Simulation summary

1. V₂WSe₄S₂ (space group P3m1, trigonal): r2SCAN+rVV10 (remark: has imaginary modes; may be too low, without LO-TO splitting) highest phonon frequency ω_max 422 1/cm
2. Lu₃TaO₇ (space group P-1, triclinic), valence-band holes: HSE06 with spin–orbit coupling S at carrier concentration 1e+18 cm⁻³ and T = 900 K 795 μV/K, S at carrier concentration 1e+19 cm⁻³ and T = 900 K 596 μV/K, S at carrier concentration 1e+20 cm⁻³ and T = 900 K 399 μV/K, S at carrier concentration 1e+21 cm⁻³ and T = 900 K 205 μV/K